Computed values

With LDA, we obtain for ZnIn₂SnN₄ in I4̄, #82 (remark: doubtful: it includes the strain energy of another functional's geometry) an enthalpy of formation of -0.2 eV atom⁻¹. With PET-OMAD-S (machine-learned potential), we obtain for Cd₂MgSTe₂ in Cm, #8 an enthalpy of formation of -0.6 eV atom⁻¹.